Calculated properties

Task: estimate the r2SCAN+rVV10 result for OH adsorbed on hydroxylated monoclinic HfO2(001), with 7.6 bridging OH per nm² (coverage 0.95 per nm², intact).
Answer: shortest bond from adsorbate O to surface Hf 2.14 Å, shortest hydrogen bond (O-H···O, from the surface's H to the acceptor) 1.97 Å and largest change in O-H bond length on adsorption -0.008 Å